DFT results

an N dangling bond (backed by three Si) near the interface of Si3N4 on Si(111), 5.2 Å into the amorphous Si3N4 from interface 1, total charge 0, reaction: N-H + H′2 → N-H′ + HH′ by HISS (remark: one path at one site in one model; more than one step, with one saddle converged; not checked against measurements) => energy of the transition state relative to the neutral passivated site alone and H2 in the gas 2.34 eV